DFT results

* PdCo2La6 in P-31m: SOGGA volume 29.5 Å³/atom